Crystal; Space group; System; Method; Remark; Defect formation energy [eV]
trigonal CuNi3Ca2Si2; P3m1; neutral silicon antisite on the copper site, 32 atoms per supercell, pure elements as reference; r²SCAN+rVV10; doubtful; -0.5
hexagonal Mo6BaTe6; P-6; neutral molybdenum vacancy (site 1 of 2), 26 atoms per supercell, pure elements as reference; PBEsol; -; 2.4